WSSe (S-W-Se upward) atop WSSe (Se-W-S upward), AbA AbA stacked, biaxially strained by -2%, stacking written from the bottom layer up, anion sites capitalized by r2SCAN+rVV10 (remark: not checked against measurements) -> total energy relative to the AbA BcB configuration 67.03 meV per unit cell, interlayer spacing d (between the facing atomic planes) 3.705 Å
HCl* + O* → OH* + Cl* on an Si/Ti-terminated Ti5Si3(0001) slab by rev-vdW-DF2 (remark: not checked against measurements; the program warned about an electronic state; an adsorbed atom has sunk below the surface) -> ΔE of reaction with adsorbates at infinite separation -1.23 eV
aluminum nitride, substitutional magnesium impurity at the aluminum site next to a substitutional yttrium impurity at the aluminum site, charge state 0, total spin 1/2, point group approx. Cs by r2SCAN on HSE06 geometries -> total net spin on aluminum atoms 0.00 electrons, total net spin on magnesium atoms 0.00 electrons, total net spin on nitrogen atoms 0.96 electrons, total net spin on yttrium atoms 0.04 electrons
amorphous gallium-zinc oxide (1:5 Ga:Zn), O atom (bonded to 1 Ga and 3 Zn; 3.64 Å from the defect) at interstitial H (charge +1; as a hydroxyl; nearest metals Ga at 2.5 Å, Zn at 2.6 Å, Zn at 2.9 Å, Zn at 2.9 Å and Zn at 3.0 Å) by LAK on r2SCAN geometries (remark: such values missed their lab check; a learned potential made the glass) -> ¹⁷O quadrupolar coupling constant C_Q 4.95 MHz